Calculated properties

Q: What does LC-ωPBE-D3(BJ)/SMD//B3LYP-D4 give for the aqueous cleavage of the Si-O bond of Si(C2H5)(OH)2-OSiH3 (a cluster model of a low-k film or a silane's monolayer) by water (helped by H3PO4) (3 additional explicit H₂O, etchant at 1 mol L⁻¹, associative reaction path) (remark: this method missed its lab check; the change with temperature is unreliable)?
A: The per-bond log10 TST rate (rate in s⁻¹) for 1 M etchant at T = 80 °C is -3.4 and the per-bond log10 TST rate (rate in s⁻¹) for 1 M etchant at T = 160 °C is -2.6.

Task: estimate the r²SCAN-D4/SMD//B3LYP-D4 result for Si-H scission by HF$_2$⁻ (aq., Si(GeH$_3$)(SiH$_3$)$_2$-H cluster for SiGe) (direct reaction in 1 M etchant without forming an adduct, 3 extra explicit solvent waters) (remark: this method missed its lab check; the change with temperature is unreliable).
Answer: per-bond log10 TST rate (rate in s⁻¹) for 1 M etchant at T = 80 °C -0.6

Q: What does r²SCAN-D4/SMD//B3LYP-D4 give for the breaking of the Si–H bond in Si(OH)$_2$F-H by aqueous OH⁻ (3 additional explicit H₂O, etchant at 1 mol L⁻¹, associative reaction path) (remark: this method missed its lab check; the change with temperature is unreliable)?
A: The per-bond log10 TST rate (rate in s⁻¹) for 1 M etchant at T = 80 °C is 6.5.

Task: estimate the ωB97M-V/C-PCM//B3LYP-D4 result for Ge-H bond scission by HF in GeH$_2$(GeH$_3$)-H (a Ge model cluster) in water (direct reaction in 1 M etchant without forming an adduct, 3 extra explicit solvent waters) (remark: this method missed its lab check; the change with temperature is unreliable; ωB97M-V's barriers for Ge and SiGe are far above those from measured etch rates).
Answer: per-bond log10 TST rate (rate in s⁻¹) for 1 M etchant at T = 80 °C -11.4

Task: estimate the LC-ωPBE-D3(BJ)/SMD//B3LYP-D4 result for the aqueous PO(OH)$_2$-OPO(OH)$_2$ + HF$_2$⁻ reaction (P–O cleavage, cluster model of phosphosilicate glass) (3 additional explicit H₂O, etchant at 1 mol L⁻¹, associative reaction path) (remark: this method missed its lab check; the change with temperature is unreliable).
Answer: per-bond log10 TST rate (rate in s⁻¹) for 1 M etchant at T = 80 °C -0.4

Q: What does DLPNO-CCSD(T)/CBS//B3LYP-D4 plus ωB97M-V/SMD solvation give for B–O bond cleavage in the borosilicate glass cluster model [B(OH)F$_2$-OSiH$_3$]⁻ by HF$_2$⁻ in aqueous solution (3 more waters included explicitly, 1 mol dm⁻³ etchant, proceeds dissociatively) (remark: this method missed its lab check; the change with temperature is unreliable; continuum solvation is poor at so high a charge; rough, as its top isn't a saddle)?
A: The per-bond log10 TST rate (rate in s⁻¹) for 1 M etchant at T = 80 °C is -1.7.

Q: What does DLPNO-CCSD(T)/CBS//B3LYP-D4 plus ωB97M-V/SMD solvation give for the aqueous cleavage of the Si-Si bond of SiH(OH)-SiH2 in the ring SiH(OH)(SiH2)3 (a cluster model of amorphous silicon) by HF2⁻ (3 additional explicit H₂O, etchant at 1 mol L⁻¹, associative reaction path) (remark: this method missed its lab check; the change with temperature is unreliable)?
A: The per-bond log10 TST rate (rate in s⁻¹) for 1 M etchant at T = 80 °C is 3.7.

Task: estimate the PBE0-D3(BJ)/SMD//B3LYP-D4 result for the Si-O bond-breaking step in wet etching of SiO$_2$ (modeled by the Si(OH)F$_2$-OSiH$_3$ cluster) by liquid water (3 additional explicit water molecules, pure water, associative mechanism) (remark: this method missed its lab check; the change with temperature is unreliable).
Answer: log10 of the per-bond transition state theory rate in s⁻¹ at 80 °C in pure H2O 5.0 and log10 of the per-bond transition state theory rate in s⁻¹ at 160 °C in pure H2O 4.9

Q: What does PBE0-D3(BJ)/SMD//B3LYP-D4 give for the reaction in water in which the HO$_2$⁻ anion oxidizes the Ge–H bond of the Ge cluster model Ge(GeH$_3$)$_3$-H (3 extra explicit waters, c(etchant) = 1 mol/L, oxidation in one step) (remark: this method missed its lab check; the change with temperature is unreliable; ωB97M-V's barriers for Ge and SiGe are far above those from measured etch rates)?
A: The per-bond log10 TST rate (rate in s⁻¹) for 1 M etchant at T = 80 °C is -3.8.

Task: estimate the r²SCAN-D4/SMD//B3LYP-D4 result for the aqueous cleavage of the Zr-O bond of Zr(OH)3-OZr(OH)3 (a cluster model of ZrO2) by HBr (3 further explicit waters, etchant at 1 mol/L, its parts already together, a path on which the metal first binds the new group) (remark: this method missed its lab check; the change with temperature is unreliable; the metal has fewer neighbors than in many solids, so may react far more easily than its film; the metal may hold too few waters; ωB97M-V's barriers on metals are below measured ones; forms with a further bridge, which can be much lower, were left out).
Answer: log10 of the reaction rate per bond in 1/s from the Eyring equation at 80 °C with the preassociated etchant complex at 1 M 6.0

Task: estimate the LC-ωPBE-D3(BJ)/SMD//B3LYP-D4 result for the aqueous cleavage of the Si-Sn bond of SiF3-SnH3 (a cluster model of SiGeSn) by HF (3 further explicit waters, etchant at 1 mol/L, associative path) (remark: this method missed its lab check; the change with temperature is unreliable).
Answer: per-bond log10 TST rate (rate in s⁻¹) for 1 M etchant at T = 80 °C -0.7

Task: estimate the DLPNO-CCSD(T)/CBS//B3LYP-D4 plus ωB97M-V/SMD solvation result for aqueous Si–Si hydrolysis of the silicon model cluster SiH$_2$(OH)–SiH$_3$ (pure water, 3 explicit water molecules added, direct reaction, no adduct formed) (remark: this method missed its lab check; the change with temperature is unreliable).
Answer: log10 of the per-bond transition state theory rate in s⁻¹ at 80 °C in pure H2O -5.2 and log10 of the per-bond transition state theory rate in s⁻¹ at 160 °C in pure H2O -3.3

Q: What does PBE0-D3(BJ)/SMD//B3LYP-D4 give for the aqueous cleavage of the Si-O bond of Si(CH3)3-OSi(OH)3 (a cluster model of a silylated oxide or low-k film) by HF2⁻ with NH4⁺ (direct reaction with 1 M pre-associated etchant without forming an adduct, 3 extra explicit solvent waters) (remark: this method missed its lab check; the change with temperature is unreliable)?
A: The log10 of the reaction rate per bond in 1/s from the Eyring equation at 80 °C with the preassociated etchant complex at 1 M is -1.2.

Task: estimate the PBE0-D3(BJ)/SMD//B3LYP-D4 result for splitting of Si(OSiH$_3$)$_3$–CH$_3$ (a cluster mimicking low-k organosilica) at the Si–C bond by F⁻ in water (3 additional explicit H₂O, etchant at 1 mol L⁻¹, associative reaction path) (remark: this method missed its lab check; the change with temperature is unreliable; B3LYP-D4 and ωB97M-V disagree, so the saddle may be misplaced).
Answer: per-bond log10 TST rate (rate in s⁻¹) for 1 M etchant at T = 80 °C -18.0

Q: What does ωB97M-V/C-PCM//B3LYP-D4 give for Si-Si oxidation in the SiH(SiH$_3$)F-SiH$_3$ silicon cluster model by H$_2$O$_2$(aq) (1 M etchant, +3 explicit H2O, multi-step oxidation) (remark: this method missed its lab check; the change with temperature is unreliable)?
A: The per-bond log10 TST rate (rate in s⁻¹) for 1 M etchant at T = 80 °C is -1.1.

Task: estimate the r²SCAN-D4/SMD//B3LYP-D4 result for the aqueous cleavage of the Sn-O bond of Sn(OH)2F-OSn(OH)3 (a cluster model of SnO2) by OH⁻ (3 further explicit waters, etchant at 1 mol/L, hydrolysis) (remark: this method missed its lab check; the change with temperature is unreliable; the metal has fewer neighbors than in many solids, so may react far more easily than its film; the metal may hold too few waters; ωB97M-V's barriers on metals are below measured ones; forms with a further bridge, which can be much lower, were left out).
Answer: per-bond log10 TST rate (rate in s⁻¹) for 1 M etchant at T = 80 °C 6.1